| Crystal | Space group | System | Theory | Remark | Initial-state Si 2p BE shift vs. the perfect crystal (avg. of 6 atoms, 2.2 Å from defect center) [eV] | Initial-state Si 2p BE shift vs. the perfect crystal (avg. of 4 atoms, 3.8 Å from defect center) [eV] |
|---|---|---|---|---|---|---|
| 4H-SiC | P63mc | interstitial Co, 4H polytype, charge -1 | DFT (r2SCAN) | such values missed their lab check; the frozen core may make Si's shifts 10 to 20% too large | -0.39 | -0.48 |